Simulation summary

Task: estimate the DFT (r2SCAN) result for a-ZrO<sub>2</sub> with a Ga overlayer (remark: a learned potential made the glass; this method failed a lab check: effective work function on HfO₂).
Answer: metal gate effective work function 3.970 eV

Q: What does DFT (r2SCAN) give for largely disordered BeTa on amorphous HfO2 with 4.5 O/nm² between them (remark: a learned potential made the glass; this method failed its lab check)?
A: The metal gate effective work function is 3.731 eV.

Q: What does DFT (r2SCAN) give for a-ZrO<sub>2</sub> with a crystalline Zr<sub>3</sub>TaN<sub>4</sub> overlayer (remark: a learned potential made the glass; this method failed its lab check)?
A: The metal gate effective work function is 3.447 eV.

Q: What does DFT (r2SCAN) give for a-Al<sub>2</sub>O<sub>3</sub> with an Ir<sub>3</sub>Ta overlayer (remark: a learned potential made the glass; this method failed a lab check: effective work function on HfO₂)?
A: The metal gate effective work function is 4.757 eV.